Calculations on Ge at the As position (site 1 of 2) in orthorhombic In2Al2PAs3 (Amm2) (1 in 12) with PET-OMat-S (machine-learned potential) yield a substitutional energy of 1.26 eV.
Calculations on Ni substituting for Co (site 1 of 2) in Co3C2Se2O10 (C2/m) (1 in 6) with r²SCAN yield a unit-cell edge length a of 9.165 angstrom, a lattice constant b of 6.466 angstrom, a length of lattice vector c of 7.737 angstrom, an average nearest-neighbor distance at the 6-coordinate dopant site of 2.083 angstrom and a ΔV_atom/V_atom of -0.539 %.
Calculations on a sheet of H2P2ZrO6 (P-3) (1 layer) with HISS yield an EA of 1.10 eV.
With GGA-PBEsol, we obtain for Sr3Mn2O7 (I4/mmm) (remark: not the ground state) a calculated E_LUMO − E_HOMO of 0.060 eV.
Experimentally, ZnTiO3 (R-3) has a band gap of 3.1 eV. Calculations on ilmenite-type ZnTiO3 (R-3) with HSE06 yield a calculated largest energy gap near the Fermi level of 4.753 eV and a calculated E_LUMO − E_HOMO of 4.753 eV.
With GGA-PBEsol, we obtain for the (100) surface of AlGa2N3 (Cmc21) (14.2 Å film) an EA of 3.68 eV.
Calculations on orthorhombic TaMoCo5Al (Amm2) with r²SCAN yield a unit-cell edge length a of 4.133 angstrom, a lattice constant b of 5.290 angstrom and a length of lattice vector c of 8.732 angstrom.
With r²SCAN+rVV10, we obtain for orthorhombic CrOCl (Pmmn) an average volume per atom of 15.7 Å³ per atom.
Calculations on neutral interstitial Y in trigonal CaY2Te3 (P-3m1) (24-atom cell, from the pure elements) with r²SCAN yield a formation enthalpy of 4.53 eV.
Calculations on a (101)-oriented slab of TaAu (about 8 Å thick ({221} on the underlying cubic axes)) with WC yield a calculated bandgap energy of 0.00 eV.
With GGA-PBEsol, we obtain for orthorhombic ZrAuAl2 (Cmcm) a formation enthalpy of -0.57 eV per atom.
With HSE06, we obtain for In at the Zn position (site 1 of 3) in rhombohedral Cd5Zn3Se6Te2 (R3m) (1 in 9) (remark: doubtful: it includes the strain energy of another functional's geometry) a substitutional energy of 1.01 eV.